First-principles data

The etch step (*O)3Si(SH) + H2O(g) → (*O)3Si(OH) + H2S(g) (H2O replacing SH) on α-cristobalite SiO$_2$ cut along the (101) plane and hydroxylated to 4.9 Q³ Si–OH groups per nm² (1.63 nm² cell) was studied in transition-state theory on r2SCAN+rVV10 (remark: this method missed its lab check on barriers; a higher saddle may lie on the way), where its common logarithm of the rate in s⁻¹ per empty site for crossing the barrier from the gas at 1 Torr and 250 °C equals -3.6, its common logarithm of the rate in s⁻¹ per empty site for crossing the barrier from the gas at 1 Torr and 600 °C equals -1.3, its log10 of the forward rate constant (s⁻¹) at 25 °C, starting from the adsorbed reactant equals -8.5, its log10 of the forward rate constant (s⁻¹) at 250 °C, starting from the adsorbed reactant equals 0.5 and its log10 of the forward rate constant (s⁻¹) at 600 °C, starting from the adsorbed reactant equals 5.2.
The etch step (*Si)SiH2(OH) + HF(g) → *SiH + SiH2F(OH)(g) (HF breaking the last Si-Si back bond) on Si(111) capped by a monolayer of H, one on each topmost Si (1.15 nm² cell) was studied in transition-state theory on HSE06-D3(BJ)//r2SCAN+rVV10 (remark: r2SCAN+rVV10 missed its lab check on barriers), where its log10 of the pseudo-first-order rate constant in s⁻¹ per free site, from the gas at 1 Torr and 25 °C equals -17.7, its log10 of the pseudo-first-order rate constant in s⁻¹ per free site, from the gas at 1 Torr and 250 °C equals -9.1, its log10 of the pseudo-first-order rate constant in s⁻¹ per free site, from the gas at 1 Torr and 600 °C equals -4.4, its base-10 logarithm of the forward rate constant in s⁻¹ at 25 °C, with the adsorbed state as the initial state equals -14.0, its base-10 logarithm of the forward rate constant in s⁻¹ at 250 °C, with the adsorbed state as the initial state equals -2.9 and its base-10 logarithm of the forward rate constant in s⁻¹ at 600 °C, with the adsorbed state as the initial state equals 3.0.
Within transition-state theory on RPBE//r2SCAN+rVV10, the etch step (*Ge)(*GeCl)(*Si)SiCl + HCl(g) → (*GeCl)(*Si)SiCl2 + *GeH (HCl breaking the Si-Ge back bond) on 2×1-reconstructed Si$_{0.5}$Ge$_{0.5}$(100) surface, one Cl per dimer atom (1.22 nm² cell) (remark: r2SCAN+rVV10 missed its lab check on barriers; one random arrangement of the alloy) is found to have a log10 of the pseudo-first-order rate constant in s⁻¹ per free site, from the gas at 1 Torr and 25 °C of -34.3, a log10 of the pseudo-first-order rate constant in s⁻¹ per free site, from the gas at 1 Torr and 250 °C of -18.4 and a log10 of the pseudo-first-order rate constant in s⁻¹ per free site, from the gas at 1 Torr and 600 °C of -9.8.
Within transition-state theory on HSE06-D3(BJ)//r2SCAN+rVV10, the reaction SiH2(g) + H* → SiH3* (insertion in a surface bond) at a surface C atom at a step's edge on H-covered 4H-SiC(0001) with bilayer steps (2.62 nm² cell) (remark: not checked against measurements; a barrierless path may exist; a structure isn't fully relaxed) is found to have a lg(r/s⁻¹) per free surface site, gas → TS, 1 Torr, 1100 °C of 1.3, a lg(r/s⁻¹) per free surface site, gas → TS, 1 Torr, 1350 °C of 1.6 and a lg(r/s⁻¹) per free surface site, gas → TS, 1 Torr, 1600 °C of 1.9.
Within transition-state theory on r2SCAN+rVV10, the ligand transfer F* + SiHCl(CH3)2 → Cl* + SiHF(CH3)2, which hands Cl to a top Al atom (originally bonded to 5 F) on α-AlF3(01-12) at its fivefold site (1.92 nm² cell) (remark: this method missed its lab check on barriers; the products lie above the transition state) is found to have a log10 of the pseudo-first-order rate constant in s⁻¹ per free site, from the gas at 1 Torr and 250 °C of 4.2, a log10 of the pseudo-first-order rate constant in s⁻¹ per free site, from the gas at 1 Torr and 350 °C of 3.5, a base-10 logarithm of the forward rate constant in s⁻¹ at 150 °C, with the adsorbed state as the initial state of 5.1, a base-10 logarithm of the forward rate constant in s⁻¹ at 250 °C, with the adsorbed state as the initial state of 6.4 and a base-10 logarithm of the forward rate constant in s⁻¹ at 350 °C, with the adsorbed state as the initial state of 7.3.
Within transition-state theory on RPBE//r2SCAN+rVV10, the reaction H2(g) + Br* → H* + HBr(g) (exchange with a surface group; the two bonds swap partners) at a surface Ge atom on Br-covered Ge(111) (1.25 nm² cell) (remark: not checked against measurements; a higher saddle may lie on the way) is found to have a lg(r/s⁻¹) per free surface site, gas → TS, 1 Torr, 300 °C of -15.9, a lg(r/s⁻¹) per free surface site, gas → TS, 1 Torr, 400 °C of -12.9 and a lg(r/s⁻¹) per free surface site, gas → TS, 1 Torr, 500 °C of -10.7.